Computed values

Compound; Space group; Method; Remark; Result
Zr2PbO2; I4/mmm; MACE-MPA-0 (machine-learned potential); -; "G_VRH 31.48 GPa; VRH-averaged elastic modulus E 85.48 GPa; elastic modulus C11 169.1 GPa; elastic modulus C12 100.9 GPa; elastic modulus C13 81.54 GPa; elastic modulus C33 96.92 GPa"
LaPtPdGa2; P4/nmm; PET-OMat-S (machine-learned potential); -; "G_VRH 11.95 GPa; VRH-averaged elastic modulus E 34.55 GPa; elastic modulus C11 140.4 GPa; elastic modulus C12 73.72 GPa; elastic modulus C13 96.89 GPa; elastic modulus C33 129.1 GPa"
Ba4Sr3MgSi4; Pm; MACE-MPA-0 (machine-learned potential); -; "G_VRH 16.05 GPa; VRH-averaged elastic modulus E 41.45 GPa; frequency of the highest optical mode at Γ in the computed cell 243.0 cm-1; E_mix (ref. BaSrSi and BaMgSi, both Pnma) 11.68 meV/atom; Poisson's ratio (Hill) 0.291; polycrystalline longitudinal elastic wave velocity vl 3.733 km s⁻¹"
HfNb2WSi2; Fmm2; PET-OMAD-S (machine-learned potential); -; "G_VRH 80.26 GPa; VRH-averaged elastic modulus E 208.3 GPa; Poisson's ratio (Hill) 0.298; polycrystalline longitudinal elastic wave velocity vl 5.165 km s⁻¹; polycrystalline shear wave velocity 2.773 km s⁻¹; Debye temperature from elastic wave velocities 365.7 K"
Au8Ag3; C2/m; PET-OMat-S (machine-learned potential); -; "G_VRH 19.18 GPa; VRH-averaged elastic modulus E 54.68 GPa; Poisson's ratio (Hill) 0.426; polycrystalline longitudinal elastic wave velocity vl 3.041 km s⁻¹; polycrystalline shear wave velocity 1.094 km s⁻¹; Debye temperature from elastic wave velocities 141.5 K"
Sb2TeSeBr2; Pm; MACE-MPA-0+D3(BJ) (machine-learned potential); -; "G_VRH 9.65 GPa; VRH-averaged elastic modulus E 24.98 GPa; E_mix (ref. SbTeBr and SbSeBr, both P3m1) 4.965 meV/atom; Poisson's ratio (Hill) 0.294"
Rh8Ni6SnGe; Cmmm; r2SCAN meta-GGA; doubtful; "G_VRH 75.95 GPa; VRH-averaged elastic modulus E 204.4 GPa; frequency of the highest optical mode at Γ in the computed cell 257.1 cm-1; Poisson's ratio (Hill) 0.345; polycrystalline longitudinal elastic wave velocity vl 5.447 km s⁻¹; polycrystalline shear wave velocity 2.647 km s⁻¹"
Cs2RbAg3As2; R-3m; HSE06 hybrid DFT; -; "G_VRH 5.40 GPa; VRH-averaged elastic modulus E 14.83 GPa; elastic modulus C11 30.04 GPa; elastic modulus C12 10.70 GPa; elastic modulus C13 15.03 GPa; elastic modulus C33 37.01 GPa"